According to DFT-r2SCAN, Li4 O6 Ru1 Sn1 (C2) has a hole effective density of states (Nv) at room temperature of 4.5e+20 cm⁻³, an E(VB) − E(VB−1) in the spin channel of the valence-band maximum of 2.11 eV and an energy offset to the valence-band maximum of the other spin channel of 0.56 eV.
According to r²SCAN+rVV10, K<sub>2</sub>NpSbSe<sub>4</sub> (P2/m, No. 10) has a hole effective density of states (Nv) at room temperature of 8.8e+19 cm⁻³, an E(VB) − E(VB−1) in the spin channel of the valence-band maximum of 0.26 eV and an energy offset to the valence-band maximum of the other spin channel of 1.25 eV.
According to r²SCAN+U+rVV10, RbZn<sub>2</sub>MnCl<sub>8</sub> (P-1, No. 2) has a hole effective density of states (Nv) at room temperature of 1.2e+20 cm⁻³, an E(VB) − E(VB−1) in the spin channel of the valence-band maximum of 0.09 eV and an energy offset to the valence-band maximum of the other spin channel of 0.09 eV.
At the DFT-r2SCAN level, CuZnPdF<sub>6</sub> (P-31c, No. 163) shows a hole effective density of states (Nv) at room temperature of 7.4e+19 cm⁻³, an E(VB) − E(VB−1) in the spin channel of the valence-band maximum of 0.15 eV and an energy offset to the valence-band maximum of the other spin channel of 0.84 eV.
According to r²SCAN+rVV10, Ag<sub>2</sub>Bi<sub>2</sub>Al<sub>2</sub>S<sub>3</sub>Cl<sub>8</sub> (P-62c, No. 190) has a hole effective density of states (Nv) at room temperature of 8.2e+19 cm⁻³ and a ΔE(VB1–VB2) of 0.00 eV.
At the DFT-r2SCAN level, Eu6PoO12 (R-3) shows a hole effective density of states (Nv) at room temperature of 3e+20 cm⁻³, an E(VB) − E(VB−1) in the spin channel of the valence-band maximum of 0.03 eV and an energy offset to the valence-band maximum of the other spin channel of 1.25 eV.
At the r²SCAN+U level, Mn2FeGaO6 (P1) shows a hole effective density of states (Nv) at room temperature of 1.1e+20 cm⁻³, an E(VB) − E(VB−1) in the spin channel of the valence-band maximum of 0.55 eV and an energy offset to the valence-band maximum of the other spin channel of 1.31 eV.
According to r²SCAN+rVV10, Tl<sub>4</sub>Y<sub>3</sub>NpSe<sub>8</sub> (R-3m, No. 166) has a hole effective density of states (Nv) at room temperature of 5e+19 cm⁻³, an E(VB) − E(VB−1) in the spin channel of the valence-band maximum of 0.00 eV and an energy offset to the valence-band maximum of the other spin channel of 0.26 eV.